Calculated properties

r²SCAN run on AlPd₉Ni₂Te₂ in P4/mmm finished: density = 9.86 g/cm³, energy above competing phases = 49 meV/atom, cohesive energy = 4.18 eV/atom, states at Fermi level = 0.30 per eV per atom